First-principles data

We ran DFT (r2SCAN) on F5LaOV2 in Fdd2, no. 43 and found that its net spin moment is 0.0 μB/atom.
When AlBMgO4 in Pnma, no. 62 is calculated with PBE0, the net spin moment is 0.0 μB/atom.